{"compound": "rutile-phase TiO2 containing 1 Al and 1 Ta in place of Ti atoms per 8 formula units", "system": "pseudomorphic (110) film on SnO2, lowest-energy arrangement identified, monoclinic Cm", "method": "r²SCAN+rVV10", "remark": "not checked against measurements; functionals give different space groups; for one orientation of the dopants", "effective number of nearest neighbors around Al": 5.8, "maximum Al displacement from the ideal position [Å]": 0.10, "mean bond distance around Ta [Å]": 1.966, "shortest nearest-neighbour bond length at Ta sites [Å]": 1.913, "effective number of nearest neighbors around Ta": 5.1, "maximum Ta displacement from the ideal position [Å]": 0.23}
{"compound": "wurtzite AlN:Be (18.8% of cation sites) with compensating N vacancies (6.25% of N sites)", "system": "zero stress, one Al39Be9N45 special quasirandom structure (SQS)", "method": "r²SCAN+rVV10", "effective coordination number around Al": 3.9, "mean bond length around Al [Å]": 1.878, "effective coordination number around Be": 3.1, "mean bond length around Be [Å]": 1.709, "effective coordination number around N": 3.8, "mean bond length around N [Å]": 1.841}
{"compound": "wurtzite Al0.67Sc0.33N containing 8.33 at.% boron relative to total cations", "system": "(0001) film, +2% biaxial strain, one Al28Sc16B4N48 SQS", "method": "r²SCAN+rVV10", "effective coordination number around Al": 4.0, "mean bond length around Al [Å]": 1.916, "effective coordination number around Sc": 4.2, "mean bond length around Sc [Å]": 2.110, "effective coordination number around B": 2.9, "mean bond length around B [Å]": 1.516}
{"compound": "wurtzite AlN containing 16.7 at.% yttrium relative to total cations", "system": "(0001) film, -2% biaxial strain, one Al40Y8N48 SQS", "method": "r²SCAN+rVV10", "effective coordination number around Al": 4.0, "mean bond length around Al [Å]": 1.891, "effective coordination number around Y": 4.0, "mean bond length around Y [Å]": 2.189, "effective coordination number around N": 3.7, "mean bond length around N [Å]": 1.907}
{"compound": "wurtzite-type AlN with zinc substituted on 8.33% and zirconium on 8.33% of the cation sites", "system": "(0001) film, -2% biaxial strain, one Al40Zn4Zr4N48 SQS", "method": "r²SCAN+rVV10", "effective coordination number around Al": 4.0, "mean bond length around Al [Å]": 1.877, "effective coordination number around Zn": 4.0, "mean bond length around Zn [Å]": 2.014, "effective coordination number around Zr": 4.0, "mean bond length around Zr [Å]": 2.039}
{"compound": "rock-salt AlN doped with 27.1 at.% Sc (cation basis)", "system": "zero stress, one Al35Sc13N48 special quasirandom structure (SQS)", "method": "r²SCAN+rVV10", "effective coordination number around Al": 5.9, "mean bond length around Al [Å]": 2.059, "effective coordination number around Sc": 5.9, "mean bond length around Sc [Å]": 2.153, "effective coordination number around N": 5.8, "mean bond length around N [Å]": 2.080}
{"compound": "wurtzite-type AlN with boron substituted on 16.7% and lutetium on 16.7% of the cation sites", "system": "zero stress, one Al32B8Lu8N48 special quasirandom structure (SQS)", "method": "r²SCAN+rVV10", "effective coordination number around Al": 3.9, "mean bond length around Al [Å]": 1.899, "effective coordination number around B": 3.3, "mean bond length around B [Å]": 1.553, "effective coordination number around Lu": 4.1, "mean bond length around Lu [Å]": 2.151}
{"compound": "t-phase ZrO2 (space group P42/nmc) with 12.5 cation% Al and 12.5 cation% Ta", "system": "zero stress, one Zr24Al4Ta4O64 special quasirandom structure (SQS)", "method": "r²SCAN+rVV10", "remark": "the tetragonal cell is distorted, and is tetragonal only on average", "effective coordination number around Al": 4.6, "mean bond length around Al [Å]": 1.862, "effective coordination number around Zr": 6.3, "mean bond length around Zr [Å]": 2.126, "effective coordination number around Ta": 5.8, "mean bond length around Ta [Å]": 2.001}